crystal	space group	case	functional	result
B2SbAs	Cm, monoclinic	Cm ordering, 50% unlike pairs	HSE06	density ρ 5.791 g/cm³; average nearest-neighbor distance 2.115 Å; unit-cell edge length a 13.14 Å; length of lattice vector b 3.521 Å; unit cell dimension c 8.443 Å; conventional-cell β 106.0 °
RbKC2O2	Cmcm, orthorhombic	uniaxially strained by +1.5% along [010]	HSE06	cell volume per atom 18.1 A^3/atom
La2Ti2O5Se2	I4/mmm, tetragonal	fixed La2Hf2O5Se2 cell	r²SCAN	threshold energy for strong absorption (10 per micrometer) 2.514 eV; reflectivity R(λ = 589 nm) 22.68 %; refractive index at 589 nm 2.798; absorption index k at 589 nm 0.225; refractive index at 193 nm 1.873; absorption index k at 193 nm 1.499
Y5TiZn6	Immm, orthorhombic	-	HSE06	DOS within ~0.4 eV of EF 0.627 states/eV per atom